DFT results

1. zinc-blende SrO [F-43m]: PBEsol static k value 7 [experiment: SrO (rocksalt, Fm-3m): static permittivity = 13.1]
2. Ti2NbTe2 [I4/mmm]: rVV10 volume per atom 23 Å3/atom